amorphous InGaO_x (In/Ga = 1/2), O atom (bonded to 1 In and 2 Ga; 3.55 Å from the defect) at interstitial H (charge -1; as H on metal; nearest metals Ga at 1.5 Å, Ga at 2.5 Å, Ga at 3.0 Å, Ga at 3.1 Å and Ga at 3.3 Å)
functional: HSE06 on r2SCAN geometries
remark: such values missed their lab check; a learned potential made the glass; usually not the lowest form at this charge
¹⁷O quadrupolar coupling constant C_Q: 5.91 MHz

HCl/Si(111)-(2×2) (adatoms plus rest atoms) at 5.9 HCl nm⁻², from the clean surface, reaction HCl(g) → HCl(surface, split or whole), 1.53 nm² cell
functional: r2SCAN+rVV10
remark: this method missed its lab check on metals; a rebuilt layer, which a real surface needn't reach
mean reaction energy between zero coverage and this coverage: -2.33 eV
avg. reaction energy, initial coverage 3.9 nm⁻², final coverage as stated: -1.49 eV

regular Si-Si bond near the interface of SiO2 on relaxed Si0.5Ge0.5(001), 0.7 Å into the Si0.5Ge0.5 from interface 2, total charge 0, reaction: Si-Si + H2O → Si-OH + H-Si
functional: r²SCAN
remark: one path at one site in one model; not checked against measurements
initial-state energy relative to the isolated neutral site and gas-phase H2O: 0.06 eV
transition-state energy relative to the isolated neutral site and gas-phase H2O: 1.81 eV
energy change from the isolated neutral site and gaseous H2O to the final state: 0.26 eV

tetragonal P4mm PbTiO3(001) ferroelectric capacitor with Cr(001) electrodes under short-circuit boundary conditions, 16 cation planes thick, ending in TiO2 below and PbO above, bcc Cr strained to fit the film, abrupt single-domain model
functional: RPBE on r2SCAN+rVV10 geometries
remark: not checked against measurements; an energy is sensitive to spin
energy difference between polarization states (up minus down): 0.38 J/m²

scission of surface-bound HfH(NH) into surface-bound HfH and NH on the Hf/N termination of HfN(100)
functional: harmonic transition-state theory on RPBE//rev-vdW-DF2
log10 of the rate constant of the forward reaction in s⁻¹ at 200 °C: -12.9
log10 of the rate constant of the forward reaction in s⁻¹ at 300 °C: -8.5
log10 of the rate constant of the forward reaction in s⁻¹ at 400 °C: -5.3
log10 of the reverse rate coefficient in s⁻¹ per surface site at 300 °C, for unit coverages of the reacting species: 9.0

hexagonal gallium nitride, point defect Pd_Ga, neutral, 3 unpaired electrons
functional: HSE06 (partly with r2SCAN force constants) + T-matrix
remark: not checked against measurements; leaves out scattering by the defect's spin or reorientation
lowest phonon resonance frequency (sharp or broad resonance) in the scattering phase shifts: 3.4 THz

tetragonal titanium trialuminide (TiAl3) (space group I4/mmm, No. 139), diffusion of interstitial argon, at rest Ar takes a site of Al and pushes that atom out, in the fastest direction, within the (001) plane
functional: RPBE + harmonic transition-state theory on rescaled r2SCAN geometries and vibrations
remark: not checked against measurements; the lowest interstitial has a host atom off its site, which may take a high barrier to reach; in the undisturbed crystal it would dissolve less, bind to vacancies much more strongly and perhaps move faster; one saddle of the network is mostly a move of host atoms, with an assumed prefactor; most of the impurity would be trapped at vacancies, so a measured diffusivity would be lower; reaching this path from the most stable site may cost more
log₁₀[D(100 °C)/(m² s⁻¹)]: -24.4
log₁₀[D(400 °C)/(m² s⁻¹)]: -16.6
log₁₀[D(800 °C)/(m² s⁻¹)]: -12.9
Arrhenius activation energy Ea of diffusion at 400 °C: 1.30 eV
log10 of the diffusion pre-exponential factor D0 (m²/s) at 400 °C: -6.8

bare cubic TaN(100), distorted, Mo atom (bonded to 5 Cl, and to N and 2 Ta of the surface) of intact adsorbed MoCl5, coverage 0.65 per nm²
functional: r2SCAN ΔSCF on r2SCAN+rVV10 geometries
remark: its lab check passed, but had no case like this; the thin slab distorts; the surface is metastable, as it has a lower form; may be in another magnetic state; the slab is probably too thin, so it may be 0.4 eV off; its calibration, in a metal, may not carry over; less sure for a transition metal in a compound
BE(Mo 3d5/2) relative to the Fermi edge with single-line experimental calibration: 228.28 eV

amorphous InZnO_x (In/Zn = 5/1), O atom (bonded to 1 In and 2 Zn; 2.88 Å from the defect) at interstitial H (charge -1; as H on metal; nearest metals Zn at 1.7 Å, In at 2.2 Å, In at 2.4 Å, Zn at 3.1 Å and In at 3.1 Å)
functional: r²SCAN
remark: such values missed their lab check; a learned potential made the glass; usually not the lowest form at this charge; includes a lasting rearrangement of the glass
¹⁷O quadrupolar coupling constant C_Q: 4.99 MHz
quadrupolar asymmetry parameter ηQ: 0.09

hexagonal vanadium aluminum carbide (V2AlC) (space group P6_3/mmc, No. 194), vacancy-mediated gold diffusion, on Al's site, paired with a vacancy of Al
functional: PBEsol on r2SCAN geometries
remark: not checked against measurements
solute–vacancy binding energy (positive = attractive): -0.01 eV

H2O* → OH* + H* on Rh(111) precovered with 1.3 hfac nm⁻², 1.57 nm² cell, hfac: hexafluoroacetylacetonate
functional: optB88-vdW//rev-vdW-DF2
remark: not checked against measurements
surface reaction energy ΔE, each adsorbate in its own cell: 0.42 eV

magnesium at the symmetric [-111] tilt boundary Σ13 (431) of bcc molybdenum, substituting for Mo, 0.99 solute atoms per nm²
functional: PBEsol + Landauer transport
remark: the same calculation in r2SCAN missed its lab check on pure metals' clean boundaries; may not be converged
ΔRA relative to the clean boundary: 0.030 fΩ m²
specific resistance: 0.800 fΩ m²
R̄: 49.6 %
Landauer conductance per unit area: 0.6195 ×10¹⁵ S/m²

Si dangling bond (backed by three C) with added OH near the interface of SiO2 on the polar faces of 4H-SiC (model 3), 0.7 Å into the 4H-SiC from interface 1, the Si face, (0001), of 4H-SiC against SiO2
functional: HISS
remark: one site in one model; the site was built around H, so may be tight; a lower structure may be missing; its depth differs with its charge; not checked against measurements
OH-radical binding energy (bound if >0), q = 0 before and after binding: 5.53 eV
binding energy (positive if bound) relative to a free OH radical (Fermi level at the VBM of 4H-SiC): 3.71 eV
binding energy (positive if bound) relative to a free OH radical (Fermi level at mid-gap of 4H-SiC): 5.53 eV
binding energy (positive if bound) relative to a free OH radical (Fermi level at the CBM of 4H-SiC): 5.17 eV

amorphous GaZnO_x (Ga/Zn = 2/1), O atom (bonded to 2 Ga and 1 Zn at 1.88 to 2.03 Å), defect-free, quenched sample 3
functional: HSE06 on r2SCAN geometries
remark: such values missed their lab check; a learned potential made the glass
¹⁷O quadrupolar coupling constant C_Q: 5.75 MHz

shorted parallel-plate capacitor made of (0001)-oriented WZ AlN and (101)-oriented, oxygen-terminated RuO2 electrodes, 8 cation planes thick, rutile RuO2 strained to fit the film, single domain, polarized from bottom to top, with one N vacancy in the outermost layer at the top interface, one per 50 Å², neutral cell, planes counted from the interface that the polarization points away from
functional: r2SCAN+rVV10
remark: not checked against measurements; an electrode reconstructed
band shift ΔE in cation layer 1 (defective minus pristine, Fermi levels aligned): -0.04 eV
band shift ΔE in cation layer 2 (defective minus pristine, Fermi levels aligned): -0.09 eV
band shift ΔE in cation layer 3 (defective minus pristine, Fermi levels aligned): -0.15 eV
band shift ΔE in cation layer 4 (defective minus pristine, Fermi levels aligned): -0.21 eV
band shift ΔE in cation layer 5 (defective minus pristine, Fermi levels aligned): -0.27 eV
band shift ΔE in cation layer 6 (defective minus pristine, Fermi levels aligned): -0.33 eV

substitutional Ag replacing one Ti atom at a depth of 0.2 Å beneath the TiN(100) surface, Ag relaxes off the site
functional: rev-vdW-DF2
remark: this method missed its lab check on pure metals
Ag-for-Ti substitution energy vs. solid silver and titanium: 4.77 eV
seg. energy (ref. like site at depth 4.2 Å, negative favors this site): -2.13 eV

monoclinic ZrO2 (space group P21/c), Ge on Zr's site, neutral, 1e20 defects/cm³, averaged over directions
functional: PBEsol (partly with r2SCAN force constants) + T-matrix and Boltzmann transport
remark: the same calculation in r2SCAN missed its lab check; the host's anharmonic force constants fit less well than usual
lattice thermal conductivity κL at 300 K for a boundary mean free path of 20 nm: 4.76 W/mK
lattice thermal conductivity κL at 300 K for a boundary mean free path of 100 nm: 6.91 W/mK
lattice thermal conductivity κL at 300 K for a boundary mean free path of 1000 nm: 9.02 W/mK

ZB gallium arsenide, nearest-neighbor Vac_Ga–Sn_Ga pair, charge 0, spin 1, about Cs symmetry, nucleus: Ga with 4 As at 2.44 to 2.47 Å, 2.44 Å from the atom with the most spin
functional: HSE
remark: probably depends on the cell's size; the isotropic part lacks core polarization
smallest-magnitude principal value of the ⁶⁹Ga hyperfine tensor: -20.6 MHz
⁶⁹Ga principal hyperfine coupling constant (second largest in magnitude): -23.9 MHz
⁶⁹Ga A-tensor eigenvalue of largest magnitude: -25.4 MHz

La2O3(0001) (hexagonal, hydroxylated, 10.0 OH/nm²), C atom (in C7H11HfN; bonded to 3 H and N; one of 2 alike) of the adsorbed product of the step O-H* + O-Hf(C5H5)(NMe2)2* → (O)2Hf(C5H5)(NMe2)* + HNMe2 (earlier: HfCp(NMe2)3 binds at O-H and loses NMe2 as HNMe2), coverage 0.83 per nm²
functional: HSE06 ΔSCF on r2SCAN+rVV10 geometries
remark: not checked against measurements; one of several forms of this termination; the surface is metastable, as it has a lower form; the product may have lower forms; a little less sure, as it converged slowly
C 1s core-level shift (CLS) from the C site with 3 H and one N as bonded neighbors in gas-phase Hf(C5H5)(NMe2)3: -0.89 eV

baddeleyite-type hafnium oxide, nearest-neighbor Nb_Hf–Lu_Hf pair, charge -1, spin 1/2, about C1 symmetry
functional: r2SCAN on HSE06 geometries
summed spin population Σρ(Hf): 0.06 electrons
summed spin population Σρ(Lu): 0.00 electrons
summed spin population Σρ(Nb): 0.74 electrons
summed spin population Σρ(O): 0.20 electrons

a-Si2N2O with 1.7 NH2/nm², 3.4 OH/nm² and 3.4 NH/nm², surface Si atom (bonded to O and N, and to 2 O of the adsorbate; 1.6 Å below the adsorbate-free surface's top heavy atom) beside reacted RuO4 (turned into H2NO4Ru (with NH2 from the slab, on Si)), coverage 0.85 per nm²
functional: r2SCAN ΔSCF on r2SCAN+rVV10 geometries
remark: its lab check passed, but had no case like this; one small patch, and a learned potential made the glass; the surface is metastable, as it has a lower form; other products may be lower; less sure, as electrons probably drifted into a level that the hole pulls down
Si 2p3/2 BE (vs. E_vac of the adsorbate-free surface, one-point calibration to experiment): 106.99 eV
XPS chemical shift of Si 2p3/2 from the substrate component: 0.33 eV
final-state contribution to the Si 2p3/2 core-level shift relative to the substrate peak: 0.07 eV

bare rutile SnO2(110), ordered monolayer of the thiol C6H6S (R-SH → RS* + H*, R = phenyl, H* on a surface anion), 3.11 molecules per nm², 2 per cell
functional: BEEF-vdW on rev-vdW-DF2 geometries
remark: not checked against measurements; sensitive to the slab's thickness
grafting energy per molecule from the vapour onto the ungrafted surface (favourable when negative): -1.59 eV

low-density amorphous InGaZnO4 (4.75 g/cm³), O atom (neighbours Ga at 1.89 Å (which has 5 O), Zn at 1.97 Å (4 O), In at 2.04 Å (5 O)), defect-free, quenched sample 7, 1 eV broadening, energy scale calibrated to ZnO's measured peak
functional: r2SCAN with a full core hole
remark: not checked against measurements; a learned potential made the glass
O K-edge XAS peak cross-section (1st of 4 peaks): 0.93 Mb
O K-edge XAS intensity at the top of peak 2 of 4 (as a cross section): 0.85 Mb
O K-edge absorption cross section at the 3rd of 4 peaks: 0.43 Mb
σ_peak (O K-edge, peak 4 of 4): 0.52 Mb

α-quartz germanium dioxide, nearest-neighbor N_O–Hf_Ge pair, charge +1, spin 1, about C1 symmetry, nucleus: O with 1 Ge at 1.73 Å and 1 Hf at 1.92 Å, 2.82 Å from the atom with the most spin
functional: r2SCAN on HSE06 geometries
remark: in a test radical the isotropic part was over 25% off the all-electron value
¹⁷O hyperfine coupling (Axx + Ayy + Azz)/3: -5.62 MHz
anisotropic ¹⁷O hyperfine coupling constant b (A∥ = a + 2b): -2.49 MHz

bare bixbyite Y2O3(111), ligand transfer O* + Hacnac → O-H* + acnac* (acnac = 4-iminopent-2-en-2-olate), which hands acnac to a top Y atom (originally bonded to 5 O), 1.94 nm² cell
functional: HSE06-D3(BJ)//r2SCAN+rVV10
remark: not checked against measurements; the ligand ends on another atom
barrier height measured from the adsorbed state: 0.05 eV
relative energy of the transition state, with the separated reactants as zero: -1.87 eV
barrier height for the reverse reaction: 0.65 eV
max_(i<j) (Ej − Ei) along the reaction path: 0.05 eV

abstraction reaction MoBr4 + SiCl3 → MoBr3 + SiBrCl3 in the gas phase
functional: transition-state theory with Eckart tunneling on PW6B95-D3(BJ)//ωB97X-D3(BJ)
remark: not checked against measurements; overstated, as the saddle lies below the reactants
log10 k at 100 °C (high-pressure limit, k in cm³ molecule⁻¹ s⁻¹): -12.2
log10 k at 200 °C (high-pressure limit, k in cm³ molecule⁻¹ s⁻¹): -12.9
log10 k at 300 °C (high-pressure limit, k in cm³ molecule⁻¹ s⁻¹): -13.4
log10 k at 400 °C (high-pressure limit, k in cm³ molecule⁻¹ s⁻¹): -13.7

amorphous multicomponent oxide with In, Ga and Zn cations in a mole ratio of 5:1:6, O atom (neighbours Ga at 1.87 Å (which has 4 O), In at 2.13 Å (6 O), In at 2.35 Å (6 O), In at 2.43 Å (5 O)), defect-free, quenched sample 7, 1 eV broadening, energy scale calibrated to ZnO's measured peak
functional: r2SCAN with half a core hole
remark: such values missed their lab check; a learned potential made the glass
leading-edge position of the O K-edge XAS at σ_abs = 0.25 Mb: 531.45 eV
centre of gravity of the oxygen K-edge X-ray absorption spectrum over 528–548 eV: 538.57 eV
position of the 1st of 4 absorption peaks at the O K edge: 533.2 eV
O K-edge absorption peak energy (2nd of 4 peaks): 535.3 eV
O K-edge XANES peak position (peak 3 of 4): 537.6 eV
O K-edge NEXAFS peak position (4th of 4): 539.5 eV

4H-silicon carbide (space group P6_3mc, No. 186), nearest-neighbor Ti_Si–P_C pair, 4H polytype, charge 0, spin 1/2, on the quasi-cubic site of C and the quasi-cubic site of Si, about Cs symmetry, nucleus: P with 3 Si at 2.15 to 2.16 Å and 1 Ti at 2.36 Å, part of the defect, 2.36 Å from the atom with the most spin
functional: DD-PBE0 on HSE06 geometries
remark: not fully relaxed; the isotropic part lacks core polarization
isotropic hfcc a(³¹P): -59.6 MHz
³¹P anisotropic hyperfine coupling constant b (A∥ = a + 2b): 0.65 MHz

HZO (HfZrO4) (space group Pc, No. 7), nearest-neighbor Vac_O–C_O pair, polar orthorhombic phase, Hf and Zr in alternate (001) planes, charge -1, spin 1/2, on the O site with 1 Hf and 2 Zr at a mean 2.11 Å and the O site with 2 Hf and 2 Zr at a mean 2.19 Å, about C1 symmetry, nucleus: Hf with 6 O at 2.09 to 2.29 Å and 1 C at 2.15 Å, 6.35 Å from the atom with the most spin
functional: DD-PBE0 on HSE06 geometries
remark: this charge is never the stable one
spin density integrated over the atom's Voronoi cell: 0.018 electrons

perfect crystal of hcp Ru, pulled normal to (30-31) at 0 K with the lateral lattice held and no shear, in its smallest cell, which allows no slip, tension positive
functional: GGA-PBEsol
σnn(ε = 30%): 45.2 GPa

clean β-Ga2O3(010), ordered monolayer of the sulfonic acid C6H6O3S (R-SO3H → RSO3* + H*, R = phenyl, H* on a surface anion), 2.91 molecules per nm², 2 per cell
functional: rev-vdW-DF2
remark: this kind of calculation missed its lab check; such tilts were far too large
avg. tail tilt vs. surface normal: 55.5 degrees

adsorbed Ni monomer on Al(111) stretched biaxially by 1.5%
functional: GGA-PBEsol
remark: the same calculation in r2SCAN+rVV10 missed its lab check on metal adatoms
Eb of the adatom relative to the free atom (negative = bound): -4.768 eV